Experimentally, unstrained SiO2 (low-quartz, P3121) has a thermal conductivity of 7.6 W/(m K) (298 K, average over crystal directions). Experimentally, unstrained SiO2 (quartz, P3121) has a thermal conductivity of 13 W/(m K) (single crystal, along c, 298 K). Experimentally, unstrained SiO2 (α-quartz, P3121) has a thermal conductivity of 6.8 W/(m K) (single crystal, in the basal plane, 273 K). We ran r2SCAN on alpha-quartz SiO2 [P3221] (-2% biaxial strain in the (0001) plane) and found that its min. optical phonon freq. at Γ (imag. as negative) is 138.8 cm⁻¹, its Tr(κ_L)/3 at room temperature is 9.316 W m⁻¹ K⁻¹, its in-plane (⊥ c) lattice thermal conductivity at room temperature is 6.790 W m⁻¹ K⁻¹, its c-axis lattice thermal conductivity at room temperature is 14.37 W m⁻¹ K⁻¹ and its average κ_L at room temperature (isotopically pure) is 9.341 W m⁻¹ K⁻¹.
We ran HISS+SOC on Ti2TaZrN4 [I4/mmm] and found that its atomic volume is 10.2 Å³/atom.
We ran PET-OMat-S (machine-learned potential) on Cu3AuY2 [P4mm, #99] and found that its ΔH_f is -0.36 eV per atom.
We ran optPBE-vdW on Zn5Y [F-43m, #216] and found that its average DOS within approximately ±0.2 eV of the Fermi level is 0.409 states/eV per atom.